Y2CS (space group R-3m), neutral Cu interstitial, 28-atom cell, from the pure elements by PET-OMat-S (machine-learned potential) → formation energy E_f 2.12 eV
BaSrZnAs2 (barium strontium zinc arsenide) (space group Cmc21), neutral strontium-on-barium antisite defect (SrBa), 30-atom cell, chemical potentials of the pure elements by r2SCAN meta-GGA → formation energy E_f 0.14 eV
Ga2Al5As7 (space group R3m), neutral Al vacancy (site 4 of 5), 42-atom cell, from the pure elements by DFT (PBEsol) → formation energy E_f 3.91 eV
Fe4Pt5 (space group I4/mmm), neutral Pt vacancy (next to 6 Fe and 6 Pt), 27-atom cell, Pt-rich by r2SCAN meta-GGA → formation energy E_f 1.55 eV